At the RPBE//r²SCAN+rVV10 level, the etch step (*Si)SiBr3 → *SiBr + SiBr2(g) (SiBr2 leaving; once the site has reacted with 2 HBr) on Si(100)-(2×1), with one Br on each dimer atom (1.18 nm² cell) (remark: r2SCAN+rVV10 missed its lab check on barriers; includes the strain of a crowded layer) shows an E$_a$ of 0.77 eV and an E$_a$,rev (from the adsorbed products) of 1.75 eV.
At the HSE06-D3(BJ)//r²SCAN+rVV10 level, the etch step (*O)3Si(OH) + HCl(g) → (*O)3SiCl + H2O(g) (HCl replacing OH) on SiO$_2$ (amorphous, free surface OH: 1.4 nm⁻²) (reaction site: Si, initial bonds to O: 1.62, 1.64, 1.64 and 1.66 Å, bond broken: 1.62 Å, cell area: 1.45 nm²) (remark: r2SCAN+rVV10 missed its lab check on barriers; one patch of a glass that a learned potential made; one site of one small amorphous model; other bonds change too; the surface is metastable, as it has a lower form) shows an activation energy from the adsorbed state of 1.20 eV, a transition state energy E$_{TS}$ referenced to the free reactants of 0.81 eV and a reverse barrier height measured from the adsorbed product state of 1.06 eV.
According to r²SCAN+rVV10, the reaction SiH4(g) → SiH3* + H* (dissociative adsorption) at neighbouring atoms of two dimers in one row (bare Ge and bare Ge) on clean Si(001)-(2×1) (A = 2.36 nm² per surface cell) (remark: this method missed its lab check on barriers; a state with two lone dangling bonds may have a lower, spin-polarized form) has an activation energy from the adsorbed state of 0.55 eV, a relative energy of the transition state (zero = separated reactants) of 0.18 eV, a reverse reaction barrier of 1.71 eV and an effective energy barrier (largest climb from any state to any later state on the path) of 0.55 eV.
At the rev-vdW-DF2//r²SCAN+rVV10 level, the reaction O-H* + Hf(MeCp)2Me2 → O-Hf(MeCp)2Me* + CH4 (Hf(MeCp)2Me2 = dimethylbis(methylcyclopentadienyl)hafnium) on β-Si3N4(0001) with 6.0 OH and 6.0 NH per nm² (1.50 nm² cell) (remark: r2SCAN+rVV10 missed its lab check on barriers; the slab has a lower form) shows an activation barrier from the adsorbed state of 0.44 eV and a ΔE$_{TS}$ (vs. separated reactants) of -0.21 eV.
At the ωB97M-V//r²SCAN+rVV10 level, the reaction N-H* + SiMe3(NMe2) → N-SiMe3* + HNMe2 (SiMe3(NMe2) = (dimethylamino)trimethylsilane) on aminated m-HfO$_2$(001) with 3.8 bridging NH$_2$/nm² and 3.8 bridging OH/nm² (A = 1.06 nm² per cell) (remark: r2SCAN+rVV10 missed its lab check on barriers; a lower path may exist; the slab has a lower form) shows an activation barrier from the adsorbed state of 1.57 eV and a ΔE$_{TS}$ (vs. separated reactants) of 0.80 eV.